1. TaNb₅Mo₆ in Immm: rev-vdW-DF2 N(E) within ~0.4 eV of EF 0.690 states/eV per atom
2. RuCu3Zn4 in P4/mmm, neutral Ru vacancy, 32-atom cell, from the pure elements: hybrid DFT (HSE06) (remark: doubtful: it includes the strain energy of another functional's geometry) formation energy 0.4 eV
3. Mg₂PbSnSe₄ in Pmm2, neutral Pb-on-Sn antisite (Pb_Sn), calculated in a cell of 32 atoms: PBEsol0 calculated widest gap in the density of states around EF 1.839 eV, calculated energy separation between the highest filled and lowest empty states 1.839 eV
4. CaLaCuSSe₂ in Cmcm, neutral La vacancy defect (Vac_La), vs. pure elements, 36 atoms/cell: DFT (LDA) (remark: doubtful: it includes the strain energy of another functional's geometry) formation energy 7.6 eV